We ran LAK with a full core hole on r2SCAN geometries on a hydroxyl's O at interstitial H (charge +1) in non-crystalline In–Ga–Zn oxide with [In]:[Ga]:[Zn] = 2:1:1 (remark: such values missed their lab check; a learned potential made the glass; some sites aren't minima in HSE06; some sites include a lasting rearrangement of the glass) and found that its highest value over 33 sites of the oxygen K-edge X-ray absorption onset shift, referenced to the same atom without the defect is 2.71 eV, its 1σ(ΔE_onset) for O K-edge absorption over 33 sites is 0.30 eV, its E_onset(defect) − E_onset(defect-free) for the O K edge of the same atom, averaged over the 7 sites bound to 2 In and 1 Zn is 1.72 eV, its O K-edge NEXAFS onset shift from the defect-free reference at the same atom, averaged over 8 sites with 3 In nearest neighbors is 2.09 eV, its shift of the O K-edge absorption onset relative to the same atom without the defect, mean over the 4 sites bonded to 1 In, 1 Ga and 1 Zn is 2.00 eV and its E_onset(defect) − E_onset(defect-free) for the O K edge of the same atom, averaged over the 3 sites bound to 1 In and 2 Zn is 1.90 eV.
We ran r2SCAN with a full core hole on an O atom (neighbours Ga at 1.77 Å (which has 3 O), Ga at 1.83 Å (4 O), Zn at 2.08 Å (5 O); 3.12 Å from the defect) at an O vacancy (charge +2; the missing O was bonded to 1 In, 1 Ga and 1 Zn; nearest metals In at 2.1 Å, Ga at 2.4 Å, Zn at 2.7 Å, Ga at 3.6 Å and Ga at 3.7 Å) in amorphous phase of InGaZnO₄ (3 K/ps quench) (remark: such values missed their lab check; a learned potential made the glass; includes a lasting rearrangement of the glass) and found that its oxygen K-edge absorption threshold shift ΔE relative to the same atom in the absence of the defect is -1.29 eV and its defect-induced shift of the same atom's O K-edge absorption centroid is -0.20 eV.
When an O atom (neighbours Zn at 1.91 Å (which has 5 O), Zn at 1.92 Å (4 O), In at 2.24 Å (4 O); 3.1 Å from the defect) at an O vacancy (charge 0; the missing O was bonded to 3 In; nearest metals In at 1.3 Å, In at 1.7 Å, In at 3.4 Å, Zn at 3.5 Å and In at 3.5 Å) in amorphous oxide of In and Zn in the atomic ratio 2:1 is calculated with r2SCAN with a full core hole (remark: such values missed their lab check; a learned potential made the glass; the structure isn't a minimum in HSE06; it may ionize in a larger cell; includes a lasting rearrangement of the glass), the oxygen K-edge absorption threshold shift ΔE relative to the same atom in the absence of the defect is -0.37 eV and the defect-induced shift of the same atom's O K-edge absorption centroid is 0.03 eV.
When an O atom (of a hydroxyl; neighbours Zn at 2.00 Å (which has 4 O), Zn at 2.04 Å (4 O), In at 2.46 Å (6 O); H at 0.995 Å; 1.0 Å from the defect) at interstitial H (charge +1; as a hydroxyl; nearest metals Zn at 2.5 Å, Zn at 2.5 Å, Zn at 2.6 Å, In at 2.7 Å and In at 3.2 Å) in non-crystalline In–Ga–Zn oxide with [In]:[Ga]:[Zn] = 2:1:3 is calculated with LAK with a full core hole on r2SCAN geometries (remark: such values missed their lab check; a learned potential made the glass; includes a lasting rearrangement of the glass), the oxygen K-edge absorption threshold shift ΔE relative to the same atom in the absence of the defect is 2.01 eV and the defect-induced shift of the same atom's O K-edge absorption centroid is 1.23 eV.
We ran LAK with a full core hole on r2SCAN geometries on an O atom (neighbours Ga at 1.82 Å (which has 3 O), Zn at 1.97 Å (4 O), In at 2.26 Å (6 O); 1.74 Å from the defect) at an O vacancy (charge 0; the missing O was bonded to 1 In, 1 Ga and 1 Zn; nearest metals Ga at 1.4 Å, Zn at 2.0 Å, In at 2.0 Å, In at 3.3 Å and Zn at 3.4 Å) in non-crystalline In–Ga–Zn oxide with [In]:[Ga]:[Zn] = 2:3:1 (remark: such values missed their lab check; a learned potential made the glass) and found that its oxygen K-edge absorption threshold shift ΔE relative to the same atom in the absence of the defect is 0.39 eV and its defect-induced shift of the same atom's O K-edge absorption centroid is 0.38 eV.
When an O atom (neighbours Ga at 1.85 Å (which has 5 O), Ga at 1.90 Å (3 O), Zn at 1.97 Å (5 O); 3.24 Å from the defect) at an O vacancy (charge 0; the missing O was bonded to 3 Ga; nearest metals Ga at 1.5 Å, Ga at 1.7 Å, Ga at 2.9 Å, Ga at 3.0 Å and Zn at 3.5 Å) in amorphous oxide of Ga and Zn in the atomic ratio 5:1 is calculated with r2SCAN with a full core hole (remark: such values missed their lab check; a learned potential made the glass), the oxygen K-edge absorption threshold shift ΔE relative to the same atom in the absence of the defect is -0.33 eV and the defect-induced shift of the same atom's O K-edge absorption centroid is 0.15 eV.
When an O atom (neighbours Ga at 1.84 Å (which has 4 O), Ga at 1.85 Å (4 O), Ga at 2.11 Å (6 O); 3.77 Å from the defect) at an O vacancy (charge +2; the missing O was bonded to 3 Ga; nearest metals Ga at 1.6 Å, Ga at 2.5 Å, Ga at 2.7 Å, Ga at 3.2 Å and Ga at 3.3 Å) in am-Ga₂O₃ is calculated with r2SCAN with half a core hole (remark: such values missed their lab check; a learned potential made the glass), the oxygen K-edge absorption threshold shift ΔE relative to the same atom in the absence of the defect is 0.32 eV and the defect-induced shift of the same atom's O K-edge absorption centroid is 0.16 eV.
When an O atom (of a hydroxyl; neighbours In at 2.22 Å (which has 5 O), In at 2.23 Å (5 O), In at 2.23 Å (6 O); H at 1.019 Å; 1.02 Å from the defect) at interstitial H (charge +1; as a hydroxyl; nearest metals Ga at 2.4 Å, In at 2.6 Å, In at 2.6 Å, In at 2.7 Å and In at 2.9 Å) in amorphous oxide of In and Ga in the atomic ratio 1:1 is calculated with r2SCAN with a full core hole (remark: such values missed their lab check; a learned potential made the glass), the oxygen K-edge absorption threshold shift ΔE relative to the same atom in the absence of the defect is 1.89 eV and the defect-induced shift of the same atom's O K-edge absorption centroid is 1.20 eV.
When an O atom (of a hydroxyl; neighbours In at 2.10 Å (which has 6 O), Zn at 2.11 Å (4 O), Zn at 2.43 Å (5 O); H at 0.968 Å; 0.97 Å from the defect) at interstitial H (charge +1; as a hydroxyl; nearest metals Zn at 2.5 Å, In at 2.6 Å, Zn at 2.6 Å, Zn at 2.6 Å and In at 3.0 Å) in amorphous oxide of In and Zn in the atomic ratio 1:2 is calculated with LAK with a full core hole on r2SCAN geometries (remark: such values missed their lab check; a learned potential made the glass; includes a lasting rearrangement of the glass), the oxygen K-edge absorption threshold shift ΔE relative to the same atom in the absence of the defect is 1.88 eV and the defect-induced shift of the same atom's O K-edge absorption centroid is 0.63 eV.
We ran r2SCAN with a full core hole on an O atom (neighbours Ga at 1.83 Å (which has 4 O), Ga at 1.89 Å (4 O), Ga at 1.92 Å (4 O); 2.22 Å from the defect) at an O vacancy (charge +2; the missing O was bonded to 3 Ga; nearest metals Ga at 2.0 Å, Ga at 2.1 Å, Ga at 2.2 Å, Ga at 2.9 Å and Ga at 3.5 Å) in non-crystalline In–Ga–Zn oxide with [In]:[Ga]:[Zn] = 1:4:1 (remark: such values missed their lab check; a learned potential made the glass; includes a lasting rearrangement of the glass) and found that its oxygen K-edge absorption threshold shift ΔE relative to the same atom in the absence of the defect is 0.10 eV and its defect-induced shift of the same atom's O K-edge absorption centroid is 0.05 eV.
We ran LAK with a full core hole on r2SCAN geometries on an O atom (of a hydroxyl; neighbours Zn at 1.97 Å (which has 4 O), Zn at 1.98 Å (4 O), Zn at 2.46 Å (5 O); H at 0.971 Å; 0.97 Å from the defect) at interstitial H (charge +1; as a hydroxyl; nearest metals Zn at 2.3 Å, Zn at 2.3 Å, Zn at 2.5 Å, Zn at 2.6 Å and Zn at 2.6 Å) in amorphous Ga-Zn oxide (Ga:Zn = 1:5) (remark: such values missed their lab check; a learned potential made the glass) and found that its oxygen K-edge absorption threshold shift ΔE relative to the same atom in the absence of the defect is 1.68 eV and its defect-induced shift of the same atom's O K-edge absorption centroid is 0.87 eV.